Relaxed structures from a DFT study of interstitial H near the interface of Al2SiO5 on GaN(0001)

They can include metastable forms and reference structures, such as a clean host or a free molecule. Learned potentials proposed many of the starting structures, and made any amorphous part.

A periodic cell (Al30Ga75H5N75O76Si15, net moment 1 μB), relaxed in r2SCAN:
276
Lattice="11.4785 0 0 -0.4415 11.47 0 0.5053 -0.5656 23.5528" pbc="T T T"
N 3.599 0.911 0.016
N 10.285 7.826 0.042
N 7.243 8.594 0.043
N 1 10.119 0.026
N 0.481 1.649 0.059
N 2.705 3.949 0.072
N 8.084 5.534 0.065
N 9.389 10.855 0.076
Ga 8.463 0.69 0.535
Ga 5.395 1.484 0.489
Ga 3.645 7.517 0.545
Ga 7.576 3.727 0.576
Ga 4.521 4.499 0.566
Ga 1.418 5.278 0.617
Ga 9.884 5.988 0.604
Ga 6.705 6.811 0.626
Ga 0.586 8.315 0.645
Ga 5.852 9.817 0.574
Ga 2.822 10.543 0.593
Ga 2.259 2.179 0.69
Ga 10.713 2.989 0.676
Ga 8.947 9.062 0.724
Ga -0.322 11.362 0.721
N 8.478 0.672 2.498
N 5.405 1.439 2.467
N 7.603 3.733 2.527
N 4.52 4.487 2.536
N 3.622 7.549 2.528
N 5.852 9.871 2.53
N 2.763 10.608 2.55
N 2.301 2.183 2.61
N 10.702 2.97 2.607
N 1.431 5.285 2.567
N 9.834 6.026 2.56
N 6.73 6.8 2.577
N 0.568 8.321 2.577
N 8.955 9.087 2.637
N -0.338 11.367 2.634
Ga 6.717 0.178 3.178
Ga 3.654 0.916 3.197
Ga 8.918 2.457 3.186
Ga 5.837 3.219 3.17
Ga 2.759 3.99 3.191
Ga 11.151 4.761 3.224
Ga 8.055 5.52 3.189
Ga 4.954 6.277 3.172
Ga 1.889 7.051 3.231
Ga 10.283 7.803 3.233
Ga 7.163 8.584 3.211
Ga 4.084 9.33 3.181
Ga 1.011 10.102 3.239
Ga 9.361 10.883 3.238
Ga 0.54 1.687 3.26
N 6.725 0.178 5.138
N 8.931 2.459 5.141
N 5.839 3.226 5.126
N 8.057 5.522 5.145
N 4.953 6.286 5.13
N 4.078 9.346 5.143
N 3.638 0.926 5.155
N 0.545 1.689 5.203
N 2.75 3.986 5.151
N 11.151 4.757 5.167
N 1.876 7.058 5.177
N 10.276 7.824 5.179
N 7.164 8.59 5.161
N 0.995 10.115 5.187
N 9.373 10.885 5.181
Ga 11.582 -0.096 5.841
Ga 8.488 0.685 5.801
Ga 5.397 1.451 5.783
Ga 2.318 2.206 5.813
Ga 10.695 2.973 5.795
Ga 7.604 3.735 5.771
Ga 4.516 4.507 5.774
Ga 1.44 5.269 5.798
Ga 9.825 6.035 5.787
Ga 6.715 6.797 5.77
Ga 3.65 7.564 5.798
Ga 0.562 8.337 5.833
Ga 8.933 9.094 5.802
Ga 5.834 9.863 5.794
Ga 2.762 10.615 5.823
N 5.384 1.464 7.734
N 7.604 3.739 7.729
N 4.507 4.515 7.73
N 9.837 6.044 7.734
N 6.708 6.801 7.723
N 3.651 7.568 7.749
N 11.57 -0.095 7.812
N 8.498 0.689 7.757
N 2.306 2.206 7.788
N 10.701 2.979 7.751
N 1.44 5.279 7.75
N 0.572 8.359 7.792
N 8.935 9.095 7.759
N 5.827 9.871 7.753
N 2.75 10.617 7.793
Ga 8.054 5.541 8.312
Ga 6.715 0.198 8.351
Ga 3.641 0.926 8.411
Ga 0.526 1.698 8.404
Ga 8.937 2.478 8.376
Ga 5.825 3.25 8.363
Ga 2.757 4.007 8.39
Ga 11.157 4.763 8.363
Ga 4.951 6.286 8.4
Ga 1.897 7.062 8.394
Ga 10.279 7.831 8.377
Ga 7.158 8.583 8.362
Ga 4.07 9.333 8.436
Ga 9.35 10.868 8.433
Ga 0.996 10.139 8.483
N 8.076 5.563 10.245
N 6.704 0.232 10.285
N 8.947 2.503 10.348
N 5.817 3.268 10.318
N 11.171 4.764 10.326
N 1.908 7.062 10.334
N 10.312 7.828 10.327
N 7.148 8.576 10.304
N 3.635 0.926 10.389
N 0.501 1.696 10.391
N 2.746 4.011 10.367
N 4.947 6.268 10.367
N 4.068 9.312 10.403
N 9.303 10.866 10.427
N 0.984 10.178 10.52
Ga 7.598 3.811 10.848
Ga 5.394 1.475 10.94
Ga 2.291 2.215 10.883
Ga 9.833 6.052 10.855
Ga 6.721 6.793 10.897
Ga 5.849 9.886 10.896
Ga 8.432 0.729 10.954
Ga 10.696 3.018 10.98
Ga 4.505 4.516 11.033
Ga 1.443 5.309 10.953
Ga 0.594 8.327 10.956
Ga 8.905 9.025 11.023
Ga 11.48 -0.066 11.057
Ga 3.654 7.531 11.118
Ga 2.82 10.611 11.132
H 8.973 8.681 12.513
O 6.033 10.293 12.623
O 7.554 3.875 12.704
O 9.799 5.7 12.714
O 6.867 6.471 12.7
O 8.31 1.126 12.843
O 5.429 1.825 12.818
O 2.231 2.126 12.771
O 1.016 8.188 12.777
O 11.103 3.177 12.925
O 4.171 4.189 12.914
O 1.211 5.474 12.865
O 3.608 7.108 12.91
O 3.336 10.599 12.914
O 11.038 0.405 12.954
Al 7.076 2.313 13.398
Al 0.625 1.79 13.483
Al 11.16 4.869 13.473
Al 8.194 5.464 13.507
Al 3.861 2.282 13.618
Al 2.168 6.7 13.775
Al 9.445 0.235 13.873
Si 6.449 10.1 14.123
O 8.147 10.158 14.069
Si 0.58 8.843 14.192
Al 6.377 7.09 14.308
Si 4.304 4.811 14.433
O 1.345 10.239 14.443
Si 2.862 10.876 14.409
O 10.518 8.913 14.456
O 3.342 0.99 14.731
O 8.151 7.088 14.656
O 5.969 8.687 14.715
O 8.736 4.517 14.896
O 5.586 5.637 14.852
Al 8.867 8.679 14.873
O 7.118 2.43 15.069
O 4.13 3.299 15.137
O 2.97 5.544 15.092
O 1.183 7.57 15.102
O 6.479 -0.23 15.158
O 0.59 1.594 15.205
O 11.207 5.277 15.252
H 10.7 1.307 15.367
O 9.726 0.953 15.518
O 3.569 10.342 15.848
Si 9.777 4.797 16.014
Al 0.131 6.764 16.433
O 8.743 9.384 16.421
Al 1.14 0.837 16.641
Si 6.638 2.447 16.551
Al 5.646 -0.343 16.665
Al 3.632 2.411 16.722
O 5.273 1.535 16.803
O 10.162 3.392 16.806
O 1.804 3.474 16.847
Al 2.819 5.057 16.931
O 0.809 10.587 16.89
O 9.727 6.133 16.964
Al 9.457 1.547 17.241
O 6.595 3.89 17.216
O 2.727 0.996 17.37
O 1.481 6.152 17.421
O 11.196 8.153 17.405
Al 2.698 10.639 17.422
O 7.679 1.537 17.484
Al 0.296 3.273 17.666
O 3.907 6.604 17.676
O 6.742 6.778 17.727
O 3.992 3.884 17.759
Si 8.189 9.743 17.84
O 6.571 10.141 17.761
O 11.365 1.416 17.885
Si 0.425 9.425 17.98
Al 8.456 6.726 18.241
O 2.058 9.051 18.205
O 4.253 10.818 18.224
O 9.371 -0.212 18.284
Si 5.344 6.893 18.505
Al 2.431 7.308 18.458
Al 5.555 4.073 18.597
O 8.482 8.453 18.784
O 9.212 2.497 19.11
O 11.354 4.103 19.12
O 8.844 5.258 19.238
O 4.983 8.302 19.237
Al 5.473 10.048 19.219
O 11.252 10.199 19.201
Al 10.78 0.162 19.281
Al 7.552 1.708 19.371
O 5.395 5.582 19.535
O 6.224 2.811 19.625
Si 9.782 4.022 19.577
O 7.085 0.085 19.987
O 2.057 6.936 20.056
O 10.689 0.901 20.923
O 5.36 10 21.076
O 10.117 3.69 21.193
O 1.738 -0.401 21.282
O 7.772 2.043 21.255
O 1.44 2.544 21.28
O 2.325 4.715 21.296
O 9.376 7.301 21.27
O 6.359 7.495 21.332
O 2.936 9.024 21.347
O 8.05 9.838 21.321
O 4.64 2.66 21.389
O 11.679 5.964 21.421
O 0.245 8.606 21.431
Si 6.281 2.952 21.489
Al 0.46 4.204 21.543
O 6.741 4.492 21.475
Al 5.691 5.869 21.504
Si 2.456 6.338 21.491
O 4.074 6.668 21.479
Al 4.615 8.428 21.548
Si 6.762 10.777 21.483
Al 9.481 2.084 21.673
Al 7.932 8.129 21.707
Al 0.862 0.976 21.765
Al 3.065 3.199 21.781
Si 10.861 7.283 21.835
Si 1.522 9.563 21.807
H 4.052 0.342 22.548
H 8.533 4.976 22.598
H 9.892 10.217 22.609
N 7.192 -0.349 23.242
N 2.316 6.507 23.345
N 6.345 2.674 23.377
N 9.477 1.907 23.504
N 11.69 4.141 23.485
N 5.484 5.703 23.513
N 4.635 8.722 23.493

A periodic cell (Al30Ga75H5N75O76Si15, net moment 1 μB), relaxed in r2SCAN:
276
Lattice="11.4785 0 0 -0.4415 11.47 0 0.5053 -0.5656 23.5528" pbc="T T T"
N 3.58 0.923 0.02
N 7.226 8.592 0.04
N 0.992 10.14 0.029
N 0.456 1.666 0.067
N 2.675 3.966 0.074
N 8.052 5.553 0.086
N 10.274 7.847 0.063
N 9.375 10.867 0.075
Ga 8.453 0.719 0.505
Ga 5.379 1.484 0.492
Ga 3.621 7.529 0.535
Ga 10.672 3.012 0.648
Ga 7.552 3.733 0.561
Ga 4.482 4.519 0.587
Ga 1.402 5.302 0.626
Ga 9.861 6.002 0.613
Ga 6.673 6.82 0.63
Ga 5.841 9.826 0.56
Ga 2.813 10.556 0.592
Ga 2.237 2.193 0.689
Ga 0.584 8.331 0.653
Ga 8.924 9.079 0.725
Ga -0.338 11.376 0.721
N 8.469 0.685 2.48
N 5.396 1.442 2.468
N 7.59 3.739 2.518
N 4.502 4.499 2.549
N 3.612 7.56 2.525
N 5.844 9.878 2.52
N 2.756 10.616 2.548
N 2.29 2.192 2.61
N 10.685 2.982 2.59
N 1.422 5.296 2.576
N 9.821 6.038 2.566
N 6.713 6.808 2.581
N 0.561 8.333 2.583
N 8.942 9.098 2.637
N -0.347 11.376 2.634
Ga 6.713 0.184 3.167
Ga 3.644 0.923 3.192
Ga 0.525 1.701 3.247
Ga 8.907 2.466 3.174
Ga 5.826 3.226 3.161
Ga 2.743 3.997 3.196
Ga 11.139 4.768 3.215
Ga 8.041 5.526 3.182
Ga 4.939 6.288 3.176
Ga 1.882 7.061 3.231
Ga 10.273 7.815 3.229
Ga 7.151 8.592 3.206
Ga 4.078 9.338 3.174
Ga 1.005 10.114 3.237
Ga 9.349 10.895 3.227
N 6.725 0.18 5.129
N 8.929 2.463 5.131
N 5.836 3.23 5.119
N 8.053 5.526 5.139
N 4.949 6.29 5.133
N 4.077 9.35 5.138
N 3.636 0.931 5.151
N 0.543 1.695 5.194
N 2.745 3.989 5.154
N 11.148 4.76 5.161
N 1.875 7.062 5.176
N 10.275 7.828 5.175
N 7.161 8.594 5.157
N 0.996 10.121 5.185
N 9.372 10.889 5.171
Ga 11.581 -0.089 5.83
Ga 8.489 0.688 5.788
Ga 5.397 1.454 5.772
Ga 2.317 2.207 5.807
Ga 10.693 2.977 5.785
Ga 7.602 3.737 5.759
Ga 4.514 4.509 5.767
Ga 1.437 5.273 5.794
Ga 9.823 6.038 5.775
Ga 6.713 6.8 5.763
Ga 3.648 7.57 5.794
Ga 0.563 8.342 5.824
Ga 8.931 9.097 5.792
Ga 5.833 9.865 5.786
Ga 2.764 10.619 5.817
N 8.509 0.686 7.743
N 5.392 1.463 7.724
N 10.709 2.977 7.742
N 7.611 3.736 7.716
N 4.512 4.513 7.724
N 1.446 5.278 7.747
N 9.843 6.041 7.724
N 6.714 6.8 7.717
N 3.655 7.569 7.744
N 8.943 9.092 7.75
N 5.833 9.867 7.746
N 11.579 -0.093 7.804
N 2.316 2.203 7.785
N 0.582 8.358 7.781
N 2.763 10.618 7.788
Ga 6.727 0.195 8.331
Ga 5.834 3.249 8.35
Ga 8.061 5.537 8.299
Ga 3.654 0.924 8.407
Ga 0.537 1.699 8.395
Ga 8.945 2.475 8.36
Ga 2.763 4.004 8.383
Ga 11.162 4.76 8.351
Ga 4.955 6.285 8.387
Ga 1.903 7.061 8.388
Ga 10.29 7.828 8.36
Ga 7.166 8.581 8.353
Ga 4.078 9.329 8.434
Ga 9.361 10.864 8.418
Ga 1.007 10.138 8.465
N 8.087 5.553 10.232
N 6.731 0.223 10.259
N 8.962 2.493 10.332
N 5.834 3.266 10.305
N 11.181 4.753 10.317
N 1.921 7.056 10.332
N 10.337 7.816 10.308
N 7.162 8.569 10.3
N 3.664 0.922 10.394
N 0.523 1.697 10.391
N 2.755 4.005 10.364
N 4.954 6.263 10.351
N 4.082 9.3 10.406
N 9.329 10.848 10.414
N 1.008 10.172 10.494
Ga 7.613 3.8 10.84
Ga 9.844 6.045 10.835
Ga 8.459 0.712 10.933
Ga 5.437 1.468 10.923
Ga 2.317 2.208 10.882
Ga 1.448 5.302 10.942
Ga 6.73 6.782 10.875
Ga 0.613 8.328 10.945
Ga 5.866 9.884 10.882
Ga 11.51 -0.078 11.027
Ga 10.705 3.01 10.965
Ga 4.519 4.512 11.014
Ga 8.928 9.007 11.003
Ga 3.665 7.515 11.12
Ga 2.836 10.603 11.123
H 9.012 8.593 12.477
O 6 10.353 12.6
O 7.602 3.844 12.698
O 9.799 5.691 12.69
O 6.832 6.407 12.67
O 8.382 1.091 12.808
O 5.516 1.814 12.802
O 2.276 2.093 12.79
O 1.075 8.243 12.766
O 11.125 0.368 12.913
O 4.188 4.166 12.894
O 1.187 5.482 12.851
O 3.619 7.045 12.914
O 3.29 10.582 12.925
O 11.126 3.171 12.966
Al 0.638 1.783 13.442
Al 7.171 2.273 13.403
Al 11.143 4.877 13.482
Al 8.196 5.453 13.479
Al 3.944 2.264 13.564
Al 9.517 0.186 13.847
Al 2.171 6.661 13.769
O 8.173 10.095 13.965
Si 6.484 10.081 14.068
Si 0.626 8.845 14.195
Al 6.368 7.074 14.264
Si 4.314 4.791 14.415
O 10.557 8.917 14.433
Si 2.929 10.868 14.444
O 8.148 7.074 14.578
O 5.95 8.673 14.624
O 1.378 10.245 14.554
O 3.557 0.986 14.758
Al 8.892 8.646 14.789
O 8.718 4.56 14.902
O 5.548 5.663 14.861
H 0.834 0.273 14.999
O 0.89 1.247 15.142
O 7.292 2.376 15.08
O 4.256 3.26 15.087
O 2.914 5.404 15.082
O 1.221 7.55 15.078
O 6.559 -0.282 15.152
O 11.172 5.322 15.246
O 9.791 0.753 15.426
O 3.627 10.318 15.866
Si 9.742 4.853 16.035
Al 0.107 6.804 16.409
O 8.669 9.237 16.368
Al 3.991 2.253 16.576
Si 6.866 2.425 16.574
Al 5.294 11.02 16.657
O 5.545 1.44 16.82
Al 1.3 1.282 16.891
O 10.044 3.52 16.914
Al 2.71 4.925 16.905
Al 9.541 1.11 17.038
O 1.475 3.251 16.955
O 9.707 6.214 16.966
O 0.883 10.874 17.058
O 6.596 3.858 17.203
O 11.255 8.3 17.249
O 2.962 1.088 17.397
O 1.421 6.088 17.398
Al 2.744 10.704 17.434
O 7.92 1.611 17.572
O 3.939 3.783 17.622
O 3.862 6.56 17.631
O 6.693 6.766 17.686
O 6.592 10.087 17.736
Si 8.191 9.636 17.797
Al 11.488 3.332 17.873
Si 0.47 9.535 17.934
O 11.237 1.448 17.983
O 2.081 9.068 18.12
O 9.434 -0.361 18.211
Al 8.394 6.723 18.213
O 4.308 10.799 18.222
Al 2.408 7.303 18.392
Si 5.291 6.854 18.466
Al 5.497 4.021 18.552
O 8.473 8.408 18.8
O 4.969 8.27 19.206
Al 5.499 10.002 19.212
O 11.257 10.148 19.229
Al 10.756 0.091 19.328
O 11.254 4.191 19.344
O 8.748 5.34 19.289
Al 7.527 1.727 19.426
O 5.328 5.534 19.484
O 9.121 2.601 19.56
O 6.142 2.763 19.592
Si 9.659 4.154 19.79
O 7.168 0.037 19.946
O 2.054 6.966 19.999
O 10.643 0.892 20.932
O 5.381 9.985 21.053
O 1.716 -0.361 21.288
O 1.374 2.566 21.291
O 2.311 4.718 21.265
O 9.392 7.268 21.296
O 6.347 7.463 21.315
O 2.92 9.065 21.331
O 8.059 9.806 21.334
O 7.602 1.949 21.356
O 4.571 2.591 21.405
O 10.028 3.872 21.399
Si 6.193 2.913 21.541
Al 0.428 4.241 21.545
O 6.655 4.452 21.457
Al 5.635 5.857 21.498
O 0.319 6.052 21.475
Si 2.376 6.351 21.46
O 4.023 6.678 21.463
Al 4.586 8.429 21.54
O 0.221 8.658 21.452
Si 6.783 10.77 21.472
Al 9.384 2.155 21.562
Al 7.923 8.092 21.703
Al 0.805 0.995 21.78
Al 3.015 3.201 21.787
Si 1.512 9.602 21.81
Si 10.873 7.325 21.868
H 4.034 0.362 22.552
H 8.529 4.998 22.62
H 9.883 10.221 22.609
N 7.179 -0.355 23.235
N 9.444 1.931 23.44
N 6.288 2.693 23.419
N 2.306 6.523 23.35
N 11.681 4.174 23.499
N 5.456 5.711 23.51
N 4.62 8.733 23.482

A periodic cell (Al30Ga75H5N75O76Si15, charge -1), relaxed in r2SCAN:
276
Lattice="11.4785 0 0 -0.4415 11.47 0 0.5053 -0.5656 23.5528" pbc="T T T"
N 3.592 0.929 0.028
N 0.47 1.674 0.045
N 1.009 10.138 0.042
N 9.389 10.893 0.048
N 2.713 3.963 0.077
N 8.091 5.566 0.057
N 10.303 7.859 0.055
Ga 8.456 0.743 0.455
Ga 5.39 1.503 0.491
Ga 7.578 3.75 0.523
Ga 3.657 7.535 0.514
Ga 5.882 9.827 0.493
Ga 10.687 3.01 0.629
Ga 4.529 4.522 0.561
Ga 1.435 5.3 0.619
Ga 9.887 6.02 0.596
Ga 6.724 6.879 0.559
Ga 8.91 9.09 0.649
Ga 2.838 10.554 0.581
Ga 2.245 2.195 0.677
Ga 0.602 8.335 0.653
Ga -0.326 11.387 0.696
N 8.479 0.704 2.454
N 5.403 1.458 2.476
N 7.607 3.754 2.5
N 4.522 4.508 2.542
N 6.736 6.825 2.547
N 3.629 7.569 2.522
N 5.858 9.892 2.497
N 2.771 10.627 2.549
N 2.301 2.202 2.607
N 10.698 2.991 2.583
N 1.44 5.303 2.576
N 9.838 6.051 2.558
N 0.576 8.342 2.587
N 8.956 9.114 2.596
N -0.335 11.39 2.62
Ga 6.726 0.192 3.142
Ga 5.845 3.24 3.15
Ga 4.966 6.303 3.145
Ga 3.655 0.934 3.186
Ga 0.535 1.712 3.235
Ga 8.917 2.478 3.154
Ga 2.764 4.007 3.182
Ga 11.153 4.779 3.201
Ga 8.051 5.543 3.155
Ga 1.9 7.072 3.222
Ga 10.277 7.836 3.204
Ga 7.168 8.608 3.166
Ga 4.101 9.349 3.154
Ga 1.015 10.127 3.221
Ga 9.355 10.907 3.19
N 6.733 0.194 5.117
N 8.935 2.476 5.12
N 5.845 3.241 5.118
N 2.754 4.004 5.149
N 8.056 5.538 5.124
N 4.959 6.305 5.117
N 7.168 8.607 5.133
N 4.086 9.363 5.131
N 9.374 10.907 5.147
N 3.643 0.945 5.153
N 0.549 1.712 5.187
N 11.156 4.774 5.154
N 1.881 7.078 5.174
N 10.275 7.846 5.161
N 0.999 10.136 5.174
Ga 6.72 6.817 5.749
Ga 11.581 -0.075 5.812
Ga 8.493 0.702 5.781
Ga 5.408 1.463 5.771
Ga 2.322 2.224 5.803
Ga 10.696 2.992 5.778
Ga 7.611 3.75 5.752
Ga 4.524 4.526 5.756
Ga 1.444 5.289 5.787
Ga 9.824 6.053 5.757
Ga 3.657 7.582 5.787
Ga 0.562 8.357 5.813
Ga 8.931 9.118 5.772
Ga 5.845 9.879 5.773
Ga 2.769 10.628 5.806
N 8.507 0.699 7.738
N 5.399 1.466 7.73
N 10.706 2.995 7.736
N 7.615 3.742 7.713
N 4.516 4.529 7.715
N 1.448 5.301 7.742
N 9.834 6.054 7.704
N 6.713 6.814 7.708
N 3.653 7.581 7.743
N 8.933 9.121 7.728
N 5.843 9.881 7.735
N 11.577 -0.074 7.779
N 2.317 2.224 7.78
N 0.566 8.378 7.773
N 2.761 10.625 7.776
Ga 5.833 3.262 8.346
Ga 11.161 4.783 8.346
Ga 8.056 5.546 8.296
Ga 10.261 7.846 8.343
Ga 6.737 0.198 8.359
Ga 3.65 0.932 8.399
Ga 0.532 1.712 8.391
Ga 8.947 2.479 8.377
Ga 2.767 4.029 8.385
Ga 4.955 6.298 8.397
Ga 1.89 7.091 8.392
Ga 7.17 8.593 8.362
Ga 4.093 9.346 8.422
Ga 9.365 10.886 8.425
Ga 0.996 10.161 8.46
N 8.07 5.55 10.226
N 6.736 0.218 10.297
N 8.963 2.484 10.346
N 5.822 3.277 10.293
N 11.181 4.79 10.3
N 1.882 7.114 10.341
N 10.265 7.838 10.271
N 7.166 8.574 10.304
N 3.644 0.922 10.376
N 0.516 1.716 10.36
N 2.758 4.041 10.36
N 4.942 6.278 10.364
N 4.105 9.322 10.379
N 9.339 10.879 10.4
N 0.985 10.204 10.471
Ga 7.61 3.791 10.838
Ga 9.825 6.065 10.831
Ga 5.417 1.475 10.899
Ga 2.303 2.233 10.868
Ga 6.727 6.789 10.899
Ga 0.526 8.37 10.927
Ga 5.875 9.882 10.943
Ga 8.473 0.698 11.018
Ga 10.713 3.037 10.967
Ga 1.449 5.344 10.953
Ga 8.917 9.053 11.038
Ga 11.498 -0.034 11.087
Ga 4.522 4.52 11.054
Ga 3.644 7.556 11.105
Ga 2.819 10.59 11.105
H 9.043 8.874 12.556
O 2.267 2.152 12.725
O 7.603 3.79 12.683
O 9.779 5.697 12.672
O 6.843 6.402 12.691
O 0.383 8.346 12.731
O 6.282 10.164 12.665
O 5.481 1.758 12.752
O 8.374 0.982 12.897
O 11.146 3.238 12.852
O 4.237 4.144 12.934
O 1.237 5.532 12.858
O 3.56 7.147 12.884
O 3.271 10.251 12.87
O 11.113 0.45 12.956
Al 7.137 2.21 13.391
Al 11.169 4.92 13.444
Al 0.663 1.873 13.504
Al 8.194 5.401 13.495
Al 3.903 2.181 13.583
Al 2.32 6.535 13.893
Al 9.62 0.264 14.133
Si 0.506 8.753 14.25
Si 6.562 10.021 14.214
Al 6.38 7.016 14.323
Si 2.815 10.705 14.342
O 8.267 10.072 14.411
O 1.225 10.204 14.42
O 3.443 0.798 14.511
Si 4.377 4.649 14.498
O 8.142 7.001 14.643
O 5.998 8.616 14.762
H 9.092 1.785 14.943
O 8.772 4.456 14.86
O 5.635 5.532 14.868
O 6.836 2.507 15.01
O 1.386 7.571 15.007
O 4.07 3.15 15.138
O 3.06 5.441 15.131
O 10.62 8.416 15.086
O 6.476 -0.29 15.18
O 0.783 1.862 15.187
O 11.207 5.351 15.193
Al 8.861 8.512 15.184
O 10.422 0.157 15.79
O 3.498 10.228 15.81
Si 9.815 4.809 15.967
Al 0.708 0.592 16.362
Al 11.508 6.93 16.38
Al 9.58 1.578 16.535
Al 5.535 -0.383 16.634
Si 6.641 2.409 16.553
O 10.197 3.387 16.726
Al 3.465 2.405 16.782
O 5.291 1.487 16.888
O 9.697 6.137 16.909
O 8.552 8.66 16.891
O 0.727 10.427 16.872
O 1.824 3.536 16.996
Al 2.794 5.082 17.002
O 2.518 0.93 17.143
O 6.654 3.843 17.248
O 1.444 6.235 17.309
Al 2.562 10.654 17.343
O 7.901 1.58 17.352
Al 0.279 3.17 17.676
O 4.034 3.882 17.737
O 3.854 6.601 17.701
O 6.645 6.78 17.702
O 11.185 8.063 17.727
O 6.465 10.044 17.792
O 11.224 1.393 17.857
Al 8.39 6.795 18.139
Si 0.404 9.417 18.113
Si 8.026 9.573 18.12
O 4.128 10.811 18.177
O 2.047 9.082 18.277
Al 2.348 7.334 18.42
Si 5.278 6.895 18.535
O 8.819 10.942 18.502
Al 5.58 4.066 18.591
O 11.297 4.102 19.075
Al 10.68 0.193 19.208
O 8.826 5.353 19.203
O 8.148 8.334 19.245
Al 5.33 10.084 19.221
Al 7.569 1.693 19.272
O 4.908 8.298 19.296
O 11.308 10.324 19.275
O 9.12 2.591 19.457
O 5.372 5.569 19.546
O 6.234 2.787 19.614
Si 9.755 4.129 19.613
O 6.96 0.109 19.902
O 2.083 6.92 20.024
O 10.682 0.943 20.88
O 5.341 10.025 21.084
O 10.142 3.855 21.249
Al 7.969 8.202 21.226
O 1.8 -0.353 21.337
O 7.664 1.896 21.341
O 1.427 2.568 21.295
O 2.344 4.714 21.309
O 9.442 7.286 21.28
O 6.358 7.49 21.306
O 8.043 9.973 21.31
O 4.622 2.593 21.387
O 0.255 8.662 21.439
O 2.935 9.014 21.358
Si 6.726 10.874 21.444
Al 9.433 2.172 21.489
Si 6.261 2.899 21.471
O 6.712 4.449 21.471
Al 5.691 5.863 21.491
O 0.34 6.035 21.485
Si 2.422 6.346 21.483
O 4.059 6.66 21.503
Al 4.626 8.415 21.503
Al 0.477 4.233 21.575
Al 0.826 0.991 21.729
Al 3.066 3.193 21.781
Si 1.545 9.598 21.818
Si 10.909 7.323 21.855
H 4.045 0.364 22.561
H 8.576 5.019 22.589
H 9.891 10.257 22.581
N 7.166 -0.322 23.238
N 9.473 1.958 23.403
N 6.325 2.692 23.402
N 2.331 6.522 23.372
N 11.704 4.176 23.51
N 5.497 5.716 23.512
N 7.751 8.061 23.491
N 4.639 8.737 23.479
